## L12 CrNi3 (space group Pm-3m), -2% uniaxial strain along [001]
AM05+SOC results
calculated band gap: 0.00 eV

## ordered Mg0.5Cd0.5S0.5Se0.5 (space group P3m1, trigonal), at 4 GPa
LDA results
calculated band gap: 1.49 eV

## zinc-blende carborundum, biaxial ε∥ = +1.5%, (111) plane
HISS results
calculated band gap: 2.66 eV
measured: unstrained SiC (3C, F-43m): band gap 2.2 eV (bulk)

## rhombohedral LaCuO3, (10-10) biaxial strain, ε∥ = -1.5%, ε⊥ = 0
PBEsol results
calculated band gap: 0.00 eV

## ordered Sc0.25Ga0.25Al0.5N (space group Pm, monoclinic), at 4 GPa
HSE06 results
calculated band gap: 4.46 eV

## CsRbHOCl (space group P1, triclinic), biaxial ε∥ = -0.75%, (001) plane
GW (G0W0 from HSE06) results
calculated band gap: 6.03 eV

## Cs2SF4Cl2 (space group I4/m, tetragonal)
GW (G0W0 from r2SCAN) results
calculated band gap: 4.66 eV

## LiAgCl2 (space group I-42d, tetragonal)
r²SCAN results
calculated band gap: 3.06 eV

## ordered Rb0.5Na0.5CdP (space group P4mm, tetragonal), in the RbNaMg2P2 lattice
DD-RSH-CAM results
calculated band gap: 1.01 eV

## BaMnSO (space group P21/m)
PBEsol results
calculated band gap: 0.91 eV

## In3GaAl2N6 (space group P3m1, trigonal), biaxial ε∥ = +1.2%, (0001) plane
optPBE-vdW results
calculated band gap: 0.45 eV

## ZnSiN2 (space group I-42d)
r²SCAN results
calculated band gap: 3.76 eV

## GeC2Si5 (space group I-4)
r²SCAN results
calculated band gap: 0.84 eV

## Au2Cu2SnSb (space group I4mm), -1% biaxial strain in the (001) plane
r2SCAN-L results
calculated band gap: 0.00 eV

## CaZr2TeO8 (space group Cmmm, orthorhombic), biaxial ε∥ = +1.5%, (001) plane
HSEsol results
calculated band gap: 3.93 eV

## Ni3Ge (space group P63/mmc, hexagonal)
r²SCAN results
calculated band gap: 0.00 eV